DFT results

elementary step H$_2$O* → OH* + H* over Mo(110) in the presence of 1.7 adsorbed PhEt molecules per nm², 1.75 nm² cell, PhEt: ethylbenzene / harmonic transition-state theory on RPBE//rev-vdW-DF2 (remark: the search may have missed a lower arrangement of the layer) / log10 k$_{fwd}$ (s⁻¹) at 200 °C: 6.3 / log10 k$_{fwd}$ (s⁻¹) at 300 °C: 7.4 / log10 k$_{fwd}$ (s⁻¹) at 400 °C: 8.2 / log10 of the site-normalized backward rate constant in s⁻¹ at unit coverages, 300 °C: -1.5
the reaction Ir(CH2CHCH2)(CO)3* → Ir(CH2CHCH)(CO)3* + H* on Ir(211) precovered with 7.7 CO per nm², 1.82 nm² cell / harmonic transition-state theory on RPBE//rev-vdW-DF2 (remark: an adsorbed state may be short-lived; it may split as it lands; only an estimate, as no saddle converged; may be too fast, as any rise to the separated fragments isn't counted; the reactant is unbound in this method, so this means little) / log10 k$_{fwd}$ (s⁻¹) at 200 °C: 5.1 / log10 k$_{fwd}$ (s⁻¹) at 300 °C: 6.6 / log10 k$_{fwd}$ (s⁻¹) at 400 °C: 7.7
Al(N(CH$_3$)$_2$)3* → Al(N(CH$_3$)$_2$)2* + N(CH$_3$)$_2$* on the mixed Al/Sc-terminated (111) surface of Al$_3$Sc with 5.4 I/nm² preadsorbed, slab cell with a surface area of 2.03 nm² / harmonic transition-state theory on rev-vdW-DF2 (remark: this method missed its lab check on clean surfaces' barriers; the surface itself rearranges; may be too fast, as any rise to the separated fragments isn't counted) / log10 k$_{fwd}$ (s⁻¹) at 200 °C: 4.2 / log10 k$_{fwd}$ (s⁻¹) at 300 °C: 6.1 / log10 k$_{fwd}$ (s⁻¹) at 400 °C: 7.4
the reaction Ni(iPr-dad)* → Ni(CH3CH(CH2)NCHCHNCH(CH3)CH3)* + H* on Al-terminated NiAl(100), iPr-dad: 1,4-diisopropyl-1,4-diazabutadiene / harmonic transition-state theory on rev-vdW-DF2 (remark: this method missed its lab check on barriers) / log10 k$_{fwd}$ (s⁻¹) at 200 °C: 0.9 / log10 k$_{fwd}$ (s⁻¹) at 300 °C: 3.0 / log10 k$_{fwd}$ (s⁻¹) at 400 °C: 4.4 / log10 of the site-normalized backward rate constant in s⁻¹ at unit coverages, 300 °C: -4.1
the reaction N2H4* → 2 NH2* on Ru(10-15) precovered with 5.9 C2H5 per nm², 1.35 nm² cell / harmonic transition-state theory on rev-vdW-DF2 (remark: this method missed its lab check on clean surfaces' barriers; the layer has a lower arrangement that the search missed; the layer rearranges into a higher form than its reference, and a lower one may exist; the search may have missed a lower arrangement of the layer) / log10 k$_{fwd}$ (s⁻¹) at 200 °C: 5.9 / log10 k$_{fwd}$ (s⁻¹) at 300 °C: 7.1 / log10 k$_{fwd}$ (s⁻¹) at 400 °C: 7.9 / log10 of the site-normalized backward rate constant in s⁻¹ at unit coverages, 300 °C: -11.9
the reaction SiN(CH3)2* → N(CH3)2* + Si* on Ru/Si-terminated CsCl-type RuSi(110) precovered with 14.4 Si per nm², 0.97 nm² cell / harmonic transition-state theory on r²SCAN+rVV10//rev-vdW-DF2 (remark: the same calculation in rev-vdW-DF2 missed its lab check on clean surfaces' barriers; the surface itself rearranges) / log10 k$_{fwd}$ (s⁻¹) at 200 °C: 2.1 / log10 k$_{fwd}$ (s⁻¹) at 300 °C: 3.9 / log10 k$_{fwd}$ (s⁻¹) at 400 °C: 5.2
the reaction Mo(Cp)* → Mo* + (Cp)* on Mo/Si-terminated tetragonal MoSi2(110) / harmonic transition-state theory on optB88-vdW//rev-vdW-DF2 (remark: the same calculation in rev-vdW-DF2 missed its lab check on barriers; DFT didn't follow the whole path) / log10 k$_{fwd}$ (s⁻¹) at 200 °C: -10.6 / log10 k$_{fwd}$ (s⁻¹) at 300 °C: -6.7 / log10 k$_{fwd}$ (s⁻¹) at 400 °C: -4.0 / log10 of the site-normalized backward rate constant in s⁻¹ at unit coverages, 300 °C: 10.2
the reaction Rh(C2H4)2(Cp)* → Rh(C2H4)2* + (Cp)* on Rh(111) precovered with 1.9 (Cp) per nm², 1.57 nm² cell / harmonic transition-state theory on r²SCAN+rVV10//rev-vdW-DF2 (remark: the same calculation in rev-vdW-DF2 missed its lab check on clean surfaces' barriers; the energy of spin polarization is rev-vdW-DF2's; only an estimate, as no saddle converged; the slab's lower magnetic state isn't used; may be too fast, as any rise to the separated fragments isn't counted) / log10 k$_{fwd}$ (s⁻¹) at 200 °C: 3.7 / log10 k$_{fwd}$ (s⁻¹) at 300 °C: 5.3 / log10 k$_{fwd}$ (s⁻¹) at 400 °C: 6.4
SiCl$_4$* → SiCl$_3$* + Cl* on Si-terminated Mo$_3$Si(110) with 5.9 Si/nm² preadsorbed, slab cell with a surface area of 1.35 nm² / harmonic transition-state theory on optB88-vdW//rev-vdW-DF2 (remark: the same calculation in rev-vdW-DF2 missed its lab check on clean surfaces' barriers) / log10 k$_{fwd}$ (s⁻¹) at 200 °C: 0.5 / log10 k$_{fwd}$ (s⁻¹) at 300 °C: 2.5 / log10 k$_{fwd}$ (s⁻¹) at 400 °C: 4.0 / log10 of the site-normalized backward rate constant in s⁻¹ at unit coverages, 300 °C: 1.6 / reactive sticking coefficient at 300 °C (log10): -8.9
dissociation of adsorbed HCO into CO* and H* on Al-terminated Ni$_2$Al$_3$(10$\bar{1}$1) / harmonic transition-state theory on optB88-vdW//rev-vdW-DF2 (remark: the same calculation in rev-vdW-DF2 missed its lab check on barriers; a much lower path may exist) / log10 k$_{fwd}$ (s⁻¹) at 200 °C: -3.1 / log10 k$_{fwd}$ (s⁻¹) at 300 °C: 0.1 / log10 k$_{fwd}$ (s⁻¹) at 400 °C: 2.3 / log10 of the site-normalized backward rate constant in s⁻¹ at unit coverages, 300 °C: 7.2
reaction TiCpCl3* → Ti(cyclo[CCHCHCHCH])Cl3* + H* on Al-terminated γ-TiAl(110) precovered with 5.8 C2H5 per nm², slab cell with a surface area of 1.37 nm² / harmonic transition-state theory on optB88-vdW//rev-vdW-DF2 (remark: the same calculation in rev-vdW-DF2 missed its lab check on clean surfaces' barriers; the surface itself rearranges; may include a further rebuilding of the surface; may be too fast, as any rise to the separated fragments isn't counted) / log10 k$_{fwd}$ (s⁻¹) at 200 °C: -16.2 / log10 k$_{fwd}$ (s⁻¹) at 300 °C: -11.3 / log10 k$_{fwd}$ (s⁻¹) at 400 °C: -7.8 / log10 of the reactive sticking coefficient at 300 °C, neglecting site blocking by the layer: -22.0
the reaction SiH3N(CH3)2* → N(CH3)2* + SiH3* on Si-terminated tetragonal WSi2(112) precovered with 4.8 CH3 per nm², 1.24 nm² cell / harmonic transition-state theory on optB88-vdW//rev-vdW-DF2 (remark: the same calculation in rev-vdW-DF2 missed its lab check on clean surfaces' barriers; the layer rearranges into a higher form than its reference, and a lower one may exist; may be too fast, as any rise to the separated fragments isn't counted) / log10 k$_{fwd}$ (s⁻¹) at 200 °C: -1.6 / log10 k$_{fwd}$ (s⁻¹) at 300 °C: 0.4 / log10 k$_{fwd}$ (s⁻¹) at 400 °C: 1.9 / log10 of the reactive sticking coefficient at 300 °C, neglecting site blocking by the layer: -12.7
bond scission in Ta(HCl)NCl$_3$* to give TaNCl$_3$* and HCl* on the N-terminated ε-TaN(10$\bar{1}$1) slab / harmonic transition-state theory on optB88-vdW//rev-vdW-DF2 (remark: the same calculation in rev-vdW-DF2 missed its lab check on barriers; a reactant or product has no intact minimum) / log10 k$_{fwd}$ (s⁻¹) at 200 °C: 11.8 / log10 k$_{fwd}$ (s⁻¹) at 300 °C: 12.1 / log10 k$_{fwd}$ (s⁻¹) at 400 °C: 12.3
reaction Al(N(CH$_3$)$_2$)3Cl* → Al(N(CH$_3$)$_2$)2Cl* + N(CH$_3$)$_2$* on Al-terminated D023-ZrAl$_3$(110) / harmonic transition-state theory on rev-vdW-DF2 (remark: this method missed its lab check on barriers) / log10 k$_{fwd}$ (s⁻¹) at 200 °C: 9.7 / log10 k$_{fwd}$ (s⁻¹) at 300 °C: 10.2 / log10 k$_{fwd}$ (s⁻¹) at 400 °C: 10.6 / log10 of the site-normalized backward rate constant in s⁻¹ at unit coverages, 300 °C: -1.3
surface step N,N,N′,N′-tetramethylethylenediamine* → CH$_3$N(CH$_2$)CH$_2$CH$_2$N(CH$_3$)CH$_3$* + H* on Co/Si-terminated CoSi$_2$(110), tmeda: tetramethylethylenediamine / harmonic transition-state theory on r²SCAN+rVV10//rev-vdW-DF2 (remark: the same calculation in rev-vdW-DF2 missed its lab check on barriers) / log10 k$_{fwd}$ (s⁻¹) at 200 °C: 4.7 / log10 k$_{fwd}$ (s⁻¹) at 300 °C: 6.3 / log10 k$_{fwd}$ (s⁻¹) at 400 °C: 7.4 / log10 of the site-normalized backward rate constant in s⁻¹ at unit coverages, 300 °C: 4.0 / reactive sticking coefficient at 300 °C (log10): -0.1
the reaction SiH2I2* → SiH2I* + I* on Co/Si-terminated CoSi(100) precovered with 2.6 acac per nm², 1.56 nm² cell, acac: acetylacetonate / harmonic transition-state theory on r²SCAN+rVV10//rev-vdW-DF2 (remark: the same calculation in rev-vdW-DF2 missed its lab check on clean surfaces' barriers; it may split as it lands; the slab's lower magnetic state isn't used) / log10 k$_{fwd}$ (s⁻¹) at 200 °C: 9.6 / log10 k$_{fwd}$ (s⁻¹) at 300 °C: 10.2 / log10 k$_{fwd}$ (s⁻¹) at 400 °C: 10.6
the reaction Rh(CH2CHCH2)(CO)2* → Rh(CH2CCH2)(CO)2* + H* on Si-terminated MnP-type RhSi(011) (axes b < a < c) precovered with 20.2 Rh per nm², 1.58 nm² cell / harmonic transition-state theory on optB88-vdW//rev-vdW-DF2 (remark: the same calculation in rev-vdW-DF2 missed its lab check on clean surfaces' barriers; an adsorbed state may be short-lived; it may split as it lands; the surface itself rearranges; may be too fast, as any rise to the separated fragments isn't counted) / log10 k$_{fwd}$ (s⁻¹) at 200 °C: 5.6 / log10 k$_{fwd}$ (s⁻¹) at 300 °C: 7.0 / log10 k$_{fwd}$ (s⁻¹) at 400 °C: 8.1
the reaction Pt(CH3)3(Cp)* → Pt(CH2)(CH3)2(Cp)* + H* on Si-terminated PtSi(011) (axes b < a < c) precovered with 5.7 I per nm², 1.58 nm² cell / harmonic transition-state theory on RPBE//rev-vdW-DF2 (remark: the surface itself rearranges; may be too fast, as any rise to the separated fragments isn't counted; the reactant is unbound in this method, so this means little) / log10 k$_{fwd}$ (s⁻¹) at 200 °C: -20.9 / log10 k$_{fwd}$ (s⁻¹) at 300 °C: -15.3 / log10 k$_{fwd}$ (s⁻¹) at 400 °C: -11.3
surface reaction SiBrCl$_2$(a) → SiCl$_2$(a) + Br(a) on the Si termination of HfSi(210) (unit cell axes b < c < a) / harmonic transition-state theory on r²SCAN+rVV10//rev-vdW-DF2 (remark: the same calculation in rev-vdW-DF2 missed its lab check on barriers) / log10 k$_{fwd}$ (s⁻¹) at 200 °C: 11.8 / log10 k$_{fwd}$ (s⁻¹) at 300 °C: 11.9 / log10 k$_{fwd}$ (s⁻¹) at 400 °C: 12.0 / log10 of the site-normalized backward rate constant in s⁻¹ at unit coverages, 300 °C: 9.3
reaction Ti(N(CH3)2)Cl2* → Ti(N(CH3)2)Cl* + Cl* on Si/Ti-terminated Ti5Si3(0001) / harmonic transition-state theory on RPBE//rev-vdW-DF2 (remark: the program warned about an electronic state) / log10 k$_{fwd}$ (s⁻¹) at 200 °C: 7.0 / log10 k$_{fwd}$ (s⁻¹) at 300 °C: 7.9 / log10 k$_{fwd}$ (s⁻¹) at 400 °C: 8.6 / log10 of the site-normalized backward rate constant in s⁻¹ at unit coverages, 300 °C: 5.4
reaction CO* → C* + O* on Al/Cu-terminated θ-CuAl2(101) / harmonic transition-state theory on RPBE//rev-vdW-DF2 / log10 k$_{fwd}$ (s⁻¹) at 200 °C: 5.5 / log10 k$_{fwd}$ (s⁻¹) at 300 °C: 6.8 / log10 k$_{fwd}$ (s⁻¹) at 400 °C: 7.6 / reactive sticking coefficient at 300 °C (log10): -9.5
the reaction cyclo[C(O)CH2CH2CHCHCH2CH2CH]* + O* → cyclo[C(O)CH2CH2CCHCH2CH2CH]* + OH* on Pt(111) / harmonic transition-state theory on r²SCAN+rVV10//rev-vdW-DF2 (remark: the same calculation in rev-vdW-DF2 missed its lab check on barriers) / log10 of the forward rate constant in s⁻¹ at 200 °C, per site at unit coverages: 1.5 / log10 of the forward rate constant in s⁻¹ at 300 °C, per site at unit coverages: 3.6 / log10 of the forward rate constant in s⁻¹ at 400 °C, per site at unit coverages: 5.1 / log10 of the site-normalized backward rate constant in s⁻¹ at unit coverages, 300 °C: 3.1
SiBr$_2$I* → SiBrI* + Br* on Si-terminated ZrSi$_2$(021) (c < a < b) / harmonic transition-state theory on r²SCAN+rVV10//rev-vdW-DF2 (remark: the same calculation in rev-vdW-DF2 missed its lab check on barriers; the saddle is mainly another motion than the bond's breaking) / log10 k$_{fwd}$ (s⁻¹) at 200 °C: 8.3 / log10 k$_{fwd}$ (s⁻¹) at 300 °C: 8.9 / log10 k$_{fwd}$ (s⁻¹) at 400 °C: 9.4 / log10 of the site-normalized backward rate constant in s⁻¹ at unit coverages, 300 °C: 1.0
SiH$_2$F* → SiH$_2$* + F* on the Ni/Si-terminated NiSi(010) surface (lattice parameters b < a < c) / harmonic transition-state theory on rev-vdW-DF2 (remark: this method missed its lab check on barriers; a bond is so stretched that an adsorbate may be little more than its pieces) / log10 k$_{fwd}$ (s⁻¹) at 200 °C: 9.2 / log10 k$_{fwd}$ (s⁻¹) at 300 °C: 9.8 / log10 k$_{fwd}$ (s⁻¹) at 400 °C: 10.2
elementary step SiF(CH$_3$)$_3$* + * → SiF(CH$_3$)$_2$* + CH$_3$* on W(110) / harmonic transition-state theory on optB88-vdW//rev-vdW-DF2 (remark: the same calculation in rev-vdW-DF2 missed its lab check on barriers; a lower path, on which other bonds change too, may exist; only an estimate, as no saddle converged) / log10 k$_{fwd}$ (s⁻¹) at 200 °C: -2.3 / log10 k$_{fwd}$ (s⁻¹) at 300 °C: 0.1 / log10 k$_{fwd}$ (s⁻¹) at 400 °C: 1.8 / log10 of the site-normalized backward rate constant in s⁻¹ at unit coverages, 300 °C: -6.1 / reactive sticking coefficient at 300 °C (log10): -10.6
dissociation of adsorbed Al(C$_2$H$_5$)$_3$ into adsorbed Al(C$_2$H$_5$)$_2$ and C$_2$H$_5$ on Al-terminated Al$_3$Ta(110) with 7.2 preadsorbed Cl atoms per nm², slab cell with a surface area of 1.4 nm² / harmonic transition-state theory on rev-vdW-DF2 (remark: this method missed its lab check on clean surfaces' barriers; the surface itself rearranges; the layer rearranges into a lower form than its reference; the barrier may be far too high, as the path may not begin at the reactant's lowest pose; counts from the reactant's rearranged layer; the top may be too high, as its layer is in a higher form than the reactant's; may include a further rebuilding of the surface; may be too fast, as any rise to the separated fragments isn't counted) / log10 k$_{fwd}$ (s⁻¹) at 200 °C: 4.1 / log10 k$_{fwd}$ (s⁻¹) at 300 °C: 5.3 / log10 k$_{fwd}$ (s⁻¹) at 400 °C: 6.2
reaction MeCpH* → (MeCp)* + H* on Hf/N-terminated HfN(100), MeCpH: 1-methylcyclopentadiene / harmonic transition-state theory on rev-vdW-DF2 (remark: this method missed its lab check on barriers) / log10 k$_{fwd}$ (s⁻¹) at 200 °C: 7.8 / log10 k$_{fwd}$ (s⁻¹) at 300 °C: 8.9 / log10 k$_{fwd}$ (s⁻¹) at 400 °C: 9.6 / log10 of the site-normalized backward rate constant in s⁻¹ at unit coverages, 300 °C: 1.2 / reactive sticking coefficient at 300 °C (log10): 0.0
dissociation step *Al(C$_2$H$_5$)$_2$Cl → *Al(C$_2$H$_5$)Cl + *C$_2$H$_5$ on the (110) facet of RuAl terminated by both Al and Ru / harmonic transition-state theory on RPBE//rev-vdW-DF2 / log10 k$_{fwd}$ (s⁻¹) at 200 °C: 12.0 / log10 k$_{fwd}$ (s⁻¹) at 300 °C: 12.2 / log10 k$_{fwd}$ (s⁻¹) at 400 °C: 12.4 / log10 of the site-normalized backward rate constant in s⁻¹ at unit coverages, 300 °C: 10.3 / reactive sticking coefficient at 300 °C (log10): -0.5
SiCl$_4$(ads) → SiCl$_3$(ads) + Cl(ads) on TaSi$_2$(10$\bar{1}$2) (Si termination, Br precoverage 6.5 nm⁻²), slab cell with a surface area of 1.53 nm² / harmonic transition-state theory on RPBE//rev-vdW-DF2 (remark: the barrier may be too high, as the path starts above the reactants' lowest state; the layer rearranges into a higher form than its reference, and a lower one may exist; DFT didn't follow the whole path; may be too fast, as any rise to the separated fragments isn't counted; the reactant is unbound in this method, so this means little) / log10 k$_{fwd}$ (s⁻¹) at 200 °C: -23.9 / log10 k$_{fwd}$ (s⁻¹) at 300 °C: -17.6 / log10 k$_{fwd}$ (s⁻¹) at 400 °C: -13.2
reaction Rh(acac)2* → Rh(acac)* + acac* on Al/Rh-terminated RhAl(110), acac: acetylacetonate / harmonic transition-state theory on r²SCAN+rVV10//rev-vdW-DF2 (remark: the same calculation in rev-vdW-DF2 missed its lab check on barriers; the barrier may be too low, as DFT didn't follow the whole path; the barrier may be far too high, as the path may not begin at the reactant's lowest pose) / log10 k$_{fwd}$ (s⁻¹) at 200 °C: 3.5 / log10 k$_{fwd}$ (s⁻¹) at 300 °C: 5.6 / log10 k$_{fwd}$ (s⁻¹) at 400 °C: 7.1 / log10 of the site-normalized backward rate constant in s⁻¹ at unit coverages, 300 °C: 2.5
surface reaction Nb(CH$_3$)$_3$Cl$_2$* → Nb(CH$_3$)$_3$Cl* + Cl* on silicon-terminated NbSi$_2$(10$\bar{1}$2) precovered with 3.3 N(CH$_3$)$_2$/nm², slab cell with a surface area of 1.53 nm² / harmonic transition-state theory on r²SCAN+rVV10//rev-vdW-DF2 (remark: the same calculation in rev-vdW-DF2 missed its lab check on clean surfaces' barriers; the layer rearranges into a higher form than its reference, and a lower one may exist; the surface itself rearranges; the search may have missed a lower arrangement of the layer; may be too fast, as any rise to the separated fragments isn't counted) / log10 k$_{fwd}$ (s⁻¹) at 200 °C: 11.6 / log10 k$_{fwd}$ (s⁻¹) at 300 °C: 12.2 / log10 k$_{fwd}$ (s⁻¹) at 400 °C: 12.6
the reaction CF4* → CF3* + F* on Co(0001) / harmonic transition-state theory on r²SCAN+rVV10//rev-vdW-DF2 (remark: the same calculation in rev-vdW-DF2 missed its lab check on barriers) / log10 k$_{fwd}$ (s⁻¹) at 200 °C: -1.7 / log10 k$_{fwd}$ (s⁻¹) at 300 °C: 1.0 / log10 k$_{fwd}$ (s⁻¹) at 400 °C: 2.8 / log10 of the site-normalized backward rate constant in s⁻¹ at unit coverages, 300 °C: -5.2 / reactive sticking coefficient at 300 °C (log10): -12.0